A pair made of a N interstitial and Sc replacing Ga ($\mathrm{N_{i}}$–$\mathrm{Sc_{Ga}}$) in hexagonal gallium(III) nitride (charge +1, spin 1, about Cs symmetry, nucleus: Ga with 4 N at 1.92 to 1.96 Å, 4.51 Å from the atom with the most spin, mean of 2 alike) was studied in r²SCAN on HSE06 geometries, where its C$_Q$(⁶⁹Ga) equals -6.75 MHz and its Voronoi spin population of the atom equals 0.004 electrons.